Simulation summary

* monoclinic Cs1 Mn4 O8 (Cm): r2SCAN ΔHf -2.0 eV atom⁻¹
* Ti3Ru2OsP3 (Cm): r2SCAN+rVV10 ΔHf -1.1 eV atom⁻¹
* YCuO3 (Pnma): r2SCAN+U ΔHf -2.3 eV atom⁻¹
* rhombohedral As1 Na1 S2 Sc2 (R3m): r2SCAN ΔHf -1.8 eV atom⁻¹
* tetragonal Ru4 Si1 Ta2 Zn1 (P4/mmm): r2SCAN+rVV10 ΔHf -0.6 eV atom⁻¹
* SiB4O8 (C2): r2SCAN ΔHf -2.6 eV atom⁻¹
* cubic Sb1 Se7 Sr2 Y6 (Fm-3m): PBEsol ΔHf -1.8 eV atom⁻¹
* cubic As3 B4 Si1 (P-43m): r2SCAN+rVV10 ΔHf 0.0 eV atom⁻¹
* orthorhombic nitrosyl fluoride (NOF) (Pnma): r2SCAN+rVV10 ΔHf -0.5 eV atom⁻¹
* Ga3Mo2S7 (P-6): r2SCAN+rVV10 ΔHf -0.9 eV atom⁻¹
* trigonal Hf2 Os6 Sc3 W1 (P-3m1): r2SCAN ΔHf -0.5 eV atom⁻¹
* tetragonal Sb1 Sn1 Te1 (P4/nmm): r2SCAN+rVV10 ΔHf -0.1 eV atom⁻¹
* cubic O7 Sc7 Y1 (F-43m): r2SCAN ΔHf -2.9 eV atom⁻¹
* tetragonal Ba2 O12 Sr2 Tl1 V3 (I41/acd): r2SCAN ΔHf -2.9 eV atom⁻¹
* triclinic Ga12 Ni1 O19 (P1): r2SCAN ΔHf -2.0 eV atom⁻¹
* tetragonal Cd1 Si1 Te4 Tl2 (I-42m): HSE06 ΔHf -0.4 eV atom⁻¹
* C15 TaV2 (Fd-3m): r2SCAN ΔHf -0.1 eV atom⁻¹
* tetragonal bismuth pyrotitanate (Bi2Ti2O7) (I-42d): r2SCAN ΔHf -2.4 eV atom⁻¹
* monoclinic Be2 S5 Zn3 (Cm): r2SCAN ΔHf -1.1 eV atom⁻¹
* trigonal Ag1 Bi4 Te2 (P3m1): r2SCAN+rVV10 ΔHf -0.1 eV atom⁻¹
* MnIrP8 (C2/c): PBEsol ΔHf -0.5 eV atom⁻¹
* tetragonal Bi2 Nb8 O7 (I4/mmm): r2SCAN ΔHf -1.8 eV atom⁻¹
* tetragonal N11 P6 Rb3 (P4bm): PBEsol ΔHf -0.4 eV atom⁻¹
* AgSe (F-43m): r2SCAN ΔHf 0.1 eV atom⁻¹